crystal  system  theory  remark  result
native oxide of Co metal (wurtzite CoO(0001) model, 5.7 bridging OH groups per nm²)  MoCl5 adsorbed on a full inhibitor layer of 3-hexyne (bound by hexyne + H* → C6H11*; 2.8 per nm²), 1.40 nm² supercell  r2SCAN+rVV10  not checked against measurements; the adsorbed precursor is ionized, so this holds only at about one per cell  molecular adsorption energy (negative if bound) -1.14 eV
amorphous Al2O3 with 7.2 OH per nm²  (cyclopentadienyl)indium adsorbed on a full inhibitor layer of (dimethylamino)trimethylsilane (bound by SiMe3(NMe2) + H* → SiC3H9* + C2H7N; 2.7 per nm²), less one molecule per cell,, 1.11 nm² cell  rev-vdW-DF2//r2SCAN+rVV10  not checked against measurements; one patch of a glass that a learned potential made; the slab has a lower form  molecular adsorption energy (negative if bound) -0.76 eV
Mo(110) surface covered by half a monolayer of oxygen on triply coordinated sites in a (2×1) pattern  reaction Ru(tmm)(CO)3 → Ru(tmm)(CO)2* + CO* (Ru(tmm)(CO)3 = tricarbonyl(trimethylenemethane)ruthenium), 1.12 nm² supercell  rev-vdW-DF2//r2SCAN+rVV10  r2SCAN+rVV10 missed its lab check on barriers; a lower, reacted state exists  activation energy Ea referenced to the adsorbed state 0.47 eV
bare Ru(0001)  reaction RuO4 → RuO3* + O* at a full inhibitor layer of benzenethiol (bound by PhSH → C6H5S* + ½ H2; 1.9 per nm²), less one molecule per cell,, 1.57 nm² cell, gas at 10 Pa  transition-state theory on rev-vdW-DF2//r2SCAN+rVV10  not checked against measurements; from a constrained structure, not a true saddle; its electronic state is in doubt; with estimated vibrations  log10 of the net rate per site in s⁻¹ at 150 °C, ignoring competing reactions 4.3; log10 of the net rate per site in s⁻¹ at 250 °C, ignoring competing reactions 4.3; log10 of the net rate per site in s⁻¹ at 350 °C, ignoring competing reactions 4.2
W (110), bare  MoCl5 adsorbed on a full inhibitor layer of pinacolborane (bound by HBpin → BC6H12O2* + ½ H2; 2.7 per nm²), less one molecule per cell,, 1.48 nm² supercell  r2SCAN+rVV10  not checked against measurements  molecular adsorption energy (negative if bound) -6.66 eV
TiN(111), with a full layer of O in the places of the next N, and H on one O in three, carrying the product of O-H* + MoCp2H2 → O-MoH(C5H5)2* + H2  reaction MoH(C5H5)2* + H2 → MoH2(C5H5)2* + H* (with that H on an atom that held the fragment), 0.93 nm² supercell  RPBE//r2SCAN+rVV10  not checked against measurements; a structure isn't fully relaxed; the precursor's own reaction is doubtful; the reference surface relaxed to a lower form  activation energy Ea referenced to the adsorbed state 0.82 eV; saddle-point energy relative to the isolated reactants 0.88 eV
hydroxylated monoclinic HfO2(-111) surface with 2.3 terminal and 2.3 bridging OH groups per nm²  reaction O-H* + HfCp(NMe2)3 → O-Hf(NMe2)3* + CpH (HfCp(NMe2)3 = (cyclopentadienyl)tris(dimethylamido)hafnium), A = 1.31 nm², P = 10 Pa  transition-state theory on rev-vdW-DF2//r2SCAN+rVV10  this method missed its lab check on sticking probabilities; a lower path may exist; with estimated vibrations  log10 of the net rate per site in s⁻¹ at 150 °C, ignoring competing reactions -3.8; log10 of the net rate per site in s⁻¹ at 250 °C, ignoring competing reactions -3.9; log10 of the net rate per site in s⁻¹ at 350 °C, ignoring competing reactions -4.0; log10 of the net rate per site in s⁻¹ at 450 °C, ignoring competing reactions -4.0
OH-terminated amorphous SiO2 (4.1 OH nm⁻²)  reaction O-H* + HfCl4 → O-HfCl3* + HCl at a full inhibitor layer of (tert-butyl)(dimethylamino)dimethylsilane (bound by SiMe2(tBu)(NMe2) + H* → SiC6H15* + C2H7N; 2.1 per nm²), 1.45 nm² supercell  optB88-vdW//r2SCAN+rVV10  not checked against measurements; one patch of a glass that a learned potential made; the slab has a lower form  saddle-point energy relative to the isolated reactants -0.07 eV; activation energy Ea referenced to the adsorbed state 0.80 eV; shift of the transition-state energy by the inhibitor, inhibited less uninhibited surface, each at its best site 0.63 eV; ΔE, separated reactants → adsorbed products -0.28 eV; E(separated products) − E(separated reactants) -0.08 eV
amorphous-like RuO2 layer on Ru(0001) with 3.8 surface OH per nm² (modelling Ru's native oxide)  reaction Ru(EtCp)2 → C14H17Ru* + H* (by C-H scission; Ru(EtCp)2 = bis(ethylcyclopentadienyl)ruthenium) at a full inhibitor layer of bis(dimethylamino)dimethylsilane (bound by SiMe2(NMe2)2 + H* → SiC4H12N* + C2H7N; 1.9 per nm²), less one molecule per cell,, A = 1.57 nm², P = 10 Pa  transition-state theory on r2SCAN+rVV10  not checked against measurements; an unconfirmed saddle; its electronic state is in doubt; one patch of a glass that a learned potential made; with estimated vibrations  log10(ν / s⁻¹) of the reaction out of the adsorbed state at 250 °C 13.5; log10 of the surface reaction rate constant relative to the adsorbed state, k in s⁻¹, T = 250 °C 3.9
Cu (111), bare  reaction HfCp(NMe2)3 → C11H22HfN3* + H* (by C-H scission; HfCp(NMe2)3 = (cyclopentadienyl)tris(dimethylamido)hafnium) at a full inhibitor layer of thiophene (bound by thiophene → C4H3S* + ½ H2; 4.7 per nm²), less one molecule per cell,, 1.48 nm² supercell  optB88-vdW//r2SCAN+rVV10  not checked against measurements  saddle-point energy relative to the isolated reactants 0.03 eV; activation energy Ea referenced to the adsorbed state 0.95 eV; shift of the transition-state energy by the inhibitor, inhibited less uninhibited surface, each at its best site 0.57 eV
clean TiC(100) surface  bis(ethylcyclopentadienyl)ruthenium adsorbed on a full inhibitor layer of butanethiol (bound by BuSH → C4H9S* + H*; 2.5 per nm²), A = 1.21 nm², P = 10 Pa  transition-state theory on optB88-vdW//r2SCAN+rVV10  not checked against measurements; with estimated vibrations  lg θeq for molecular adsorption at 250 °C, with no reactions considered -2.8
OH-terminated wurtzite ZnO(0001) with a bridging hydroxyl density of 5.6 nm⁻²  reaction MoCl5 → MoCl4* + Cl* at a full inhibitor layer of aniline (bound by aniline + OH* → C6H6N* + H2O; 4.9 per nm²), less one molecule per cell,, A = 1.44 nm², P = 10 Pa  transition-state theory on optB88-vdW//r2SCAN+rVV10  not checked against measurements; from a constrained structure, not a true saddle; the adsorbed precursor is ionized, so this holds only at about one per cell; the inhibitors move aside, over an unknown barrier; the polar slab has an unscreened field; the top may be a constrained point on the way into the layer; the top of the way in, as none of the reaction's own was located; with estimated vibrations  Ea(from adsorbed state, 400 °C) in the Arrhenius rate law 0.64 eV; log10 of the surface reaction rate constant relative to the adsorbed state, k in s⁻¹, T = 400 °C 7.4; lg(rf / s⁻¹) per site, reverse reaction excluded, T = 400 °C 2.1
Si(100)-(2×1), with one H on each dimer atom  reaction Si-H* + SnCl4 → Si-SnCl3* + HCl, 1.18 nm² cell, gas at 10 Pa  transition-state theory on rev-vdW-DF2//r2SCAN+rVV10  this method missed its lab check on sticking probabilities; an approximate top, which may be no true saddle  log10 of the net rate per site in s⁻¹ at 150 °C, ignoring competing reactions -8.2; log10 of the net rate per site in s⁻¹ at 250 °C, ignoring competing reactions -6.5; log10 of the net rate per site in s⁻¹ at 350 °C, ignoring competing reactions -5.4; log10 of the net rate per site in s⁻¹ at 450 °C, ignoring competing reactions -4.5
OH-terminated amorphous InGaZnO4 (6.9 OH nm⁻²)  reaction [C6H5N]H* + Ru(EtCp)2 → [C6H5N]Ru(EtCp)* + EtCpH (Ru(EtCp)2 = bis(ethylcyclopentadienyl)ruthenium) at a full inhibitor layer of aniline (bound by aniline + OH* → C6H6N* + H2O; 4.3 per nm²), less one molecule per cell,, A = 1.16 nm², P = 10 Pa  transition-state theory on r2SCAN+rVV10  not checked against measurements; a higher saddle may lie on the way; crowded by its periodic images; one patch of a glass that a learned potential made; the slab has a lower form; with estimated vibrations  log10(ν / s⁻¹) of the reaction out of the adsorbed state at 250 °C 12.7; log10 of the surface reaction rate constant relative to the adsorbed state, k in s⁻¹, T = 250 °C -27.4
bare cubic TaN(100), distorted  reaction Ta(NMe2)5 → Ta(NMe2)4* + NMe2* (Ta(NMe2)5 = pentakis(dimethylamido)tantalum) at a full inhibitor layer of bis(dimethylamino)dimethylsilane (bound by SiMe2(NMe2)2 → SiC4H12N* + C2H6N*; 1.3 per nm²), less one molecule per cell,, 1.54 nm² supercell  r2SCAN+rVV10  not checked against measurements; from a constrained structure, not a true saddle; the ideal slab's distortion is peculiar to this cell  activation energy Ea referenced to the adsorbed state 0.03 eV
hydroxylated monoclinic ZrO2(-111), with 4.5 bridging OH per nm², carrying the product of O-H* + RuCpEt(CO)2 → O-RuEt(CO)2* + CpH  reaction RuEt(CO)2* + H2 → RuH(CO)2* + C2H6, A = 1.33 nm², P = 10 Pa  transition-state theory on ωB97M-V//r2SCAN+rVV10  not checked against measurements; the reference surface relaxed to a lower form  −kB d ln k_des/d(1/T) of the gaseous product at 250 °C 0.30 eV; log10 of the desorption rate constant of the gaseous product in s⁻¹ at 250 °C 11.4
AlN(0001), with NH2 on three in four of the top Al atoms and NH3 on the rest, carrying the product of N-H* + MoO2Br2 → N-MoO2Br* + HBr  reaction MoO2Br* + H2 → MoHO2* + HBr, 1.00 nm² cell  r2SCAN+rVV10  not checked against measurements; an unconfirmed saddle; the polar slab has an unscreened field; the precursor's own reaction is doubtful  activation energy Ea referenced to the adsorbed state 1.46 eV; saddle-point energy relative to the isolated reactants 1.38 eV
hydrogen-terminated 4H-SiC(0001) surface with one H bonded to each topmost Si  reaction Si-H* + Hf(OtBu)4 → Si-OtBu* + HfH(OtBu)3 (Hf(OtBu)4 = tetrakis(tert-butoxo)hafnium), A = 1.56 nm², P = 10 Pa  transition-state theory on r2SCAN+rVV10  this method missed its lab check on sticking probabilities; a lower path may exist; on the hexagonally stacked one of this polytype's two terraces; with estimated vibrations  log10 of the net rate per site in s⁻¹ at 150 °C, ignoring competing reactions -34.2; log10 of the net rate per site in s⁻¹ at 250 °C, ignoring competing reactions -28.9; log10 of the net rate per site in s⁻¹ at 350 °C, ignoring competing reactions -25.3; log10 of the net rate per site in s⁻¹ at 450 °C, ignoring competing reactions -22.6
Ir (111), bare  reaction MoO2Cl2 → MoO2Cl* + Cl* at a full inhibitor layer of (dimethylamino)trimethylsilane (bound by SiMe3(NMe2) → SiC5H14N* + ½ H2; 1.9 per nm²), A = 1.59 nm², P = 10 Pa  transition-state theory on r2SCAN+rVV10  not checked against measurements; from a constrained structure, not a true saddle; the inhibitors move aside, over an unknown barrier; the top may be a constrained point on the way into the layer; with estimated vibrations  Ea(from adsorbed state, 400 °C) in the Arrhenius rate law 0.85 eV; log10(ν / s⁻¹) of the reaction out of the adsorbed state at 400 °C 13.7; log10 of the surface reaction rate constant relative to the adsorbed state, k in s⁻¹, T = 400 °C 7.3; log10 of the reverse rate constant in s⁻¹ at 400 °C 3.0; lg(rf / s⁻¹) per site, reverse reaction excluded, T = 400 °C 0.6
Pt (111), bare  reaction Ru(dmpd)2 → C14H21Ru* + H* (by C-H scission; Ru(dmpd)2 = bis(2,4-dimethylpentadienyl)ruthenium), 1.07 nm² supercell  rev-vdW-DF2//r2SCAN+rVV10  r2SCAN+rVV10 missed its lab check on barriers; a higher saddle may lie on the way; its electronic state is in doubt; the adsorbed molecule has a nearly broken bond  activation energy Ea referenced to the adsorbed state 1.17 eV
β-Si3N4(0001) with 6.0 OH and 6.0 NH per nm², carrying the product of O-H* + Ru(PhEt)(Et-chd) → O-Ru(PhEt)(Et-chd·H)*  reaction Ru(PhEt)(Et-chd·H)* + H2 → Ru(Et-chd·H)(H2)* + PhEt (with further changes of bonds), 1.50 nm² supercell  ωB97M-V//r2SCAN+rVV10  not checked against measurements; other bonds change too; the slab has a lower form  E(separated products) − E(separated reactants) 0.02 eV
bare C54-TiSi2(001)  reaction Ru(C6H6)(chd) → C12H13Ru* + H* (by C-H scission; Ru(C6H6)(chd) = (benzene)(1,3-cyclohexadiene)ruthenium), 1.57 nm² cell  RPBE//r2SCAN+rVV10  not checked against measurements; the slab has a lower form  E(adsorbed products) − E(separated reactants), with the surface annealed -0.82 eV
amorphous Si2N2O surface model with NH2, OH and NH groups at respective areal densities of 1.7, 3.4 and 3.4 nm⁻²  reaction O-[C3H9Si]* + Ru(EtCp)2 → O-Ru(EtCp)* + [C3H9Si]EtCp (Ru(EtCp)2 = bis(ethylcyclopentadienyl)ruthenium) at a full inhibitor layer of (dimethylamino)trimethylsilane (bound by SiMe3(NMe2) + H* → SiC3H9* + C2H7N; 2.5 per nm²), 1.18 nm² supercell  optB88-vdW//r2SCAN+rVV10  not checked against measurements; from a constrained structure, not a true saddle; its edge-sharing tetrahedra may be unusually reactive; one patch of a glass that a learned potential made; the slab has a lower form  saddle-point energy relative to the isolated reactants 4.55 eV; activation energy Ea referenced to the adsorbed state 5.42 eV
amorphous MoO3 with 4.1 OH per nm² (a model of molybdenum's native oxide)  reaction O-H* + Ru(EtCp)2 → O-Ru(EtCp)* + EtCpH (Ru(EtCp)2 = bis(ethylcyclopentadienyl)ruthenium) at a full inhibitor layer of (dimethylamino)trimethylsilane (bound by SiMe3(NMe2) + H* → SiC3H9* + C2H7N; 2.7 per nm²), less one molecule per cell,, 1.46 nm² cell, gas at 10 Pa  transition-state theory on optB88-vdW//r2SCAN+rVV10  not checked against measurements; a lower path may exist; from a constrained structure, not a true saddle; one patch of a glass that a learned potential made; with estimated vibrations  log10 of the net rate per site in s⁻¹ at 150 °C, ignoring competing reactions -14.3; log10 of the net rate per site in s⁻¹ at 250 °C, ignoring competing reactions -9.7; log10 of the net rate per site in s⁻¹ at 350 °C, ignoring competing reactions -8.3